Calculated properties

Within r2SCAN+U, MnMg$_2$AsO$_6$ (P1, triclinic) (evaluated at temperature T = 600 K) is found to have a 3rd-order/2nd-order force ratio in percent for thermal displacements with classical statistics of 19, a percentage of the inverse lifetime of heat-carrying phonons due to four-phonon collisions of 6 and a tunnelling contribution as a percentage of thermal conductivity of 12.

ScKO$_2$ (R$\bar{3}$m, rhombohedral) was studied in HSE06 hybrid DFT, where its high-frequency relative permittivity equals 3.39, its index of refraction equals 1.84, its optical anisotropy Δn equals 0.136, its sub-gap reflectivity R equals 0.088 and its electronic polarizability α$_e$ equals 5.78 Å³ per formula unit.